First-principles data

PET-MAD-S 1.6 (machine-learned potential) run on Ca3In2Ga [Cmmm] finished: atomic volume = 26.9 Å3/atom